Calculated properties

Crystal & System & Method & Mean density of states in a window of roughly ±0.4 eV centred on EF [states/eV per atom] \\
\hline
CsCl-type RhIn & Ni incorporated on the Rh sublattice (Ni_Rh), dopant: Ni, 25% & optB88-vdW & 0.569 \\